Calculated properties

When an O atom occupying a B lattice site (site 1 of 3) in BaYB₁₂ in P4/mmm (1 in 24) is calculated with PBEsol, the substitution energy is -0.20 eV.

We ran PBEsol+D3 on CsO2Cl in Cmcm and found that its calculated smallest direct gap is 2.664 eV.